Computed values

Within r2SCAN with the RPA's correction, a neutral nitrogen vacancy (V_N) in ordered Hf0.5Ti0.5N in P4/mmm is found to have an energy of a vacancy of the most electronegative element with the RPA's correction of 3.10 eV. A neutral O vacancy in orthorhombic CaHfO3 in Pnma was studied in r2SCAN with the RPA's correction, where its energy of a vacancy of the most electronegative element with the RPA's correction equals 7.32 eV. Within r2SCAN with the RPA's correction, a neutral oxygen vacancy (V_O) in wurtzite ZnO is found to have an energy of a vacancy of the most electronegative element with the RPA's correction of 4.33 eV.